First-principles data

| Compound | Space group | System | Functional | Remark | La donor level below the conduction band minimum (HSE06) [eV] | Deepest defect level from the nearest band edge (HSE06) [eV] |
|---|---|---|---|---|---|---|
| InN4TaZn2 | I-42m, tetragonal | lanthanum-for-zinc substitution | a hydrogen-like model (on r2SCAN+rVV10's band mass) | a hydrogen-like estimate | 0.06 | 0.06 |
| Mg4N2S | Fd-3m, cubic | lanthanum-for-magnesium substitution | a hydrogen-like model (on r2SCAN+rVV10's band mass) | a hydrogen-like estimate | 0.05 | 0.05 |